Lu5Ge3O in I4/mcm by r²SCAN -> magnetization M 0.11 Bohr magnetons per atom
monoclinic Tl2AcNpSe4 (thallium actinium neptunium selenide) in P2/m by r2SCAN+rVV10 -> energy above the convex hull 25 meV per atom, E_coh 4.53 eV per atom, density 7.71 g cm⁻³, SOC-corrected formation energy -1.429 eV per atom
orthorhombic Ca-Ru-Zn compound Ca2RuZn2 in Immm by r²SCAN -> volume per atom 21.6 Å³ per atom
orthorhombic Sc6Pd5Sb (scandium palladium antimonide) in Cmmm by r²SCAN -> per-atom electron population of the occupied Sc(3d) states 1.8, EF-referenced center of mass of the occupied Sc 3d partial DOS -2.38 eV, per-atom electron population of the occupied Pd(4d) states 9.3, EF-referenced center of mass of the occupied Pd 4d partial DOS -3.56 eV, per-atom electron population of the occupied Sb(5s) states 1.6, EF-referenced center of mass of the occupied Sb 5s partial DOS -10.37 eV
Ca2Mg3Ga4 in Cmce by r²SCAN -> interband ε2 at 3 eV 11, interband ε2 at 5 eV 3.9
tetragonal Ta-Ir-Zn compound Ta4Ir5Zn in P4/mmm by r²SCAN -> elastic constant C11 390 GPa, elastic constant C12 198 GPa, elastic constant C13 218 GPa, elastic constant C33 400 GPa, elastic constant C44 136 GPa, elastic constant C66 72.2 GPa
rhombohedral antimony(III) fluoride in R-3 by r2SCAN+rVV10 -> energy above the convex hull 78 meV per atom, E_coh 3.80 eV per atom, density 3.70 g cm⁻³, SOC-corrected formation energy -2.421 eV per atom; vs expt.: SbF3 (Ama2): cohesive energy = 3.66 eV per atom (heats of formation), formation enthalpy = -216.6 kcal/mol (298 K); SbF3 (orthorhombic, Ama2): density = 4.379 g/cm³ (294 K)
orthorhombic NbMoO4 (niobium molybdenum oxide) in Cmmm by r2SCAN+U -> mean net atomic charge of Nb from Bader analysis 2.88 e, mean net atomic charge of Mo from Bader analysis 2.06 e, mean net atomic charge of O from Bader analysis -1.23 e
tetragonal Ru-Zn compound RuZn3 in I4/mmm by r²SCAN -> interband ε2 at 0.5 eV 16, interband ε2 at 0.75 eV 17, interband ε2 at 1 eV 17, interband ε2 at 1.25 eV 19, interband ε2 at 1.5 eV 19, interband ε2 at 2 eV 16
monoclinic Y6Si2AsSe3 in C2/m by r²SCAN -> nearest-neighbour bond length d(Y–Si) 2.82 Å, nearest-neighbour bond length d(Y–As) 2.87 Å, nearest-neighbour bond length d(Y–Se) 2.96 Å
monoclinic Ba2GaGeP in P21/m by r2SCAN+rVV10 -> ⟨V_Bader⟩(Ba) 30.4 Å3, ⟨V_Bader⟩(Ga) 23.1 Å3, ⟨V_Bader⟩(Ge) 41.8 Å3, ⟨V_Bader⟩(P) 34.3 Å3
monoclinic Ce2TaMoN6 (cerium tantalum molybdenum nitride) in P21/c by r²SCAN -> per-atom electron population of the occupied Ce(5d) states 1.5, EF-referenced center of mass of the occupied Ce 5d partial DOS -4.09 eV, per-atom electron population of the occupied Ce(4f) states 1.0, EF-referenced center of mass of the occupied Ce 4f partial DOS -1.95 eV, per-atom electron population of the occupied Ta(5d) states 2.6, EF-referenced center of mass of the occupied Ta 5d partial DOS -4.47 eV